First-principles data

Within ωB97M-V/C-PCM//B3LYP-D4 with no outer waters and a literature proton hydration energy, the aqueous [V(NH₃)(H₂O)₅]³⁺/²⁺ couple (remark: the same calculation in ωB97M-V/SMD missed its lab check) is found to have a standard-state reduction potential referenced to SHE of 1.20 V.
Within HISS, oxygen vacancy with 2 incorporated fluorine atoms near the interface of amorphous HfO₂ on amorphous SiO₂ (at a depth of 2.7 Å in amorphous HfO₂ from interface 1) (remark: one site in one model; a metastable level in HSE06; involves a charge at which the stack's own anions bond to each other; the same calculation in HSE06 missed its lab check) is found to have a (+2/+1) charge transition level above the a-HfO₂ VBM of 2.93 eV.
Within r²SCAN+rVV10, the point defect Rh_Hf in 1T-HfS₂ (P-3m1) (remark: this charge state isn't settled) is found to have a nearest-neighbor Rh-S distance (charge state 0) of 2.40 Å and an off-center distance of the Rh dopant, charge state 0 of 0.03 Å.
Within HSE06 hybrid DFT, Ru on Ti's site in tetragonal SrTiO3 (I4/mcm) (net spin 1 μB at charge -1 and 0 μB at charge -2) (remark: the carrier changes its orbital on the way; depends on the cell's size; may include a distortion of the host itself; from an extrapolated curve; such barriers missed their lab check, and real ones can be far lower) is found to have a classical barrier for hole capture at charge state -2 (configuration-coordinate diagram) of 1.78 eV.